Computed values

formula; system; theory; remark; quadrupole coupling C_Q of ¹⁷O [MHz]
a-InGaZnO4; "O atom (bonded to 1 Ga and 2 Zn; 3.12 Å from the defect) at an O vacancy (charge 0; the missing O was bonded to 1 Ga and 2 Zn; nearest metals Zn at 1.6 Å, Ga at 1.7 Å, Zn at 1.8 Å, Zn at 2.7 Å and Zn at 3.3 Å)"; LAK on r2SCAN geometries; "such values missed their lab check; a learned potential made the glass"; 4.38